Calculated properties

1. AuInSi2Te6 (C2/c): r²SCAN+rVV10 11 component of the elastic stiffness tensor in Voigt notation 46.3 GPa, 12 component of the elastic stiffness tensor in Voigt notation 15.0 GPa, 13 component of the elastic stiffness tensor in Voigt notation 17.1 GPa, 22 component of the elastic stiffness tensor in Voigt notation 21.4 GPa, 23 component of the elastic stiffness tensor in Voigt notation 24.9 GPa, 33 component of the elastic stiffness tensor in Voigt notation 46.1 GPa